| formula | system | functional | remark | result |
|---|---|---|---|---|
| gas-phase reaction Ru(Me-amd)2(CO)2 → Ru(Me-amd)2(CO) + CO | Me-amd: N,N'-dimethylacetamidinate | ωB97M(2)//PBE0-D3(BJ) | the same calculation in ωB97M-V missed its lab check | reaction enthalpy at 298 K 181.4 kJ mol⁻¹ |
| gas-phase reaction HfCp2Cl2 + cyclo[CH2SiH2CH2SiH2] → Hf(CH2SiH2CH2SiH2Cl)Cp2Cl | second reactant: a molecular model of a carbosilane ring of two Si; surface modeled: a low-k organosilicate | PBE0-D3(BJ)//ωB97X-D3(BJ) | not checked against measurements | enthalpy of reaction at 298 K -13.0 kJ mol⁻¹ |